We ran MACE-MPA-0 (machine-learned potential) on ZrSi₅C₅Sn (Cm) and found that its enthalpy of formation is 0.09 eV atom⁻¹.

When Pb6HgZnTe8 (P2/m) is calculated with PBEsol (remark: doubtful: it includes the strain energy of another functional's geometry), the enthalpy of formation is -0.25 eV atom⁻¹.

When Be₃InPAs₂ (P6̄m2) is calculated with PET-OMat-S (machine-learned potential), the enthalpy of formation is -0.04 eV atom⁻¹.

We ran SevenNet-0+D3(BJ) (machine-learned potential) on Li₈PbO₆ (R3̄) and found that its enthalpy of formation is -1.83 eV atom⁻¹.

When HfZr₃O₈ (P4̄m2) is calculated with r2SCAN, the enthalpy of formation is -3.73 eV atom⁻¹.

We ran PBE on IrWO5 (I4mm) and found that its enthalpy of formation is -1.27 eV atom⁻¹.

When Rb2PbCdBr6 (P4/mmm) is calculated with PET-MAD-S 1.6 (machine-learned potential), the enthalpy of formation is -1.52 eV atom⁻¹.

We ran r2SCAN on CSi₃ (Cm) (remark: doubtful: it includes the strain energy of another functional's geometry) and found that its enthalpy of formation is 0.47 eV atom⁻¹.

When In₈Te₂Se₃S₃ (P3m1) is calculated with PBE+D4 (remark: doubtful: it includes the strain energy of another functional's geometry), the enthalpy of formation is -0.44 eV atom⁻¹.

We ran LDA on NiSe (P4/nmm) (remark: doubtful: it includes the strain energy of another functional's geometry) and found that its enthalpy of formation is -0.23 eV atom⁻¹. Experimentally, NiSe (phase not stated) has a formation enthalpy of -74.893 kJ/mol, or -0.38811 eV/atom.

We ran vdW-DF-cx on Sc₂AlSb₃ (P6̄m2) and found that its enthalpy of formation is -0.55 eV atom⁻¹.

We ran PBE on AgIn₂ (R3m) and found that its enthalpy of formation is 0.03 eV atom⁻¹.

We ran LDA on rock-salt HfN (Fm-3m) and found that its enthalpy of formation is -2.21 eV atom⁻¹. As measured, it has a formation enthalpy of -374 kJ/mol (298 K).

When MgHgSeTe (P3m1) is calculated with PBE, the enthalpy of formation is -0.59 eV atom⁻¹.

When LaCeH₆ (R3̄m) is calculated with PET-OMat-S (machine-learned potential), the enthalpy of formation is -0.54 eV atom⁻¹.

When TiW₅N₆ (P3̄1m) is calculated with PET-OMat-S (machine-learned potential), the enthalpy of formation is -0.51 eV atom⁻¹.

We ran LDA on Zr₂SiPb (Pmn2₁) and found that its enthalpy of formation is -0.54 eV atom⁻¹.

When InGaPAs (R3m) is calculated with MS2 (remark: doubtful: it includes the strain energy of another functional's geometry), the enthalpy of formation is -0.23 eV atom⁻¹.

When Sc₂Cr₃Si₅ (Ibam) is calculated with PBE, the enthalpy of formation is -0.42 eV atom⁻¹.

We ran PET-MAD-S 1.6 (machine-learned potential) on NbTaN₂ (P6̄m2) (P6̄m2-ordered, unlike-pair fraction 62%) and found that its enthalpy of formation is -1.37 eV atom⁻¹.

We ran vdW-DF on RuCo (Pm3̄m) (remark: doubtful: it includes the strain energy of another functional's geometry) and found that its enthalpy of formation is 0.38 eV atom⁻¹.

We ran optB86b-vdW on Sn₂CS (P6₃/mmc) (remark: doubtful: it includes the strain energy of another functional's geometry) and found that its enthalpy of formation is 0.36 eV atom⁻¹.

We ran PBE on NaSbSSe (R3m) and found that its enthalpy of formation is -0.64 eV atom⁻¹.

When YLaAl₂O₆ (P3̄m1) is calculated with r2SCAN, the enthalpy of formation is -3.47 eV atom⁻¹.